First-principles data

compound; system; method; remark; vacancy-mediated migration barrier into an adjacent Nb vacancy [eV]
gallium in place of an niobium atom in amorphous NbN; averaged over sites; PBEsol on r2SCAN geometries; "not checked against measurements; a learned potential made the glass; some hops end in hardly any well; only 2 sites gave a value; sites were chosen for an easy hop of the host's atom"; 0.15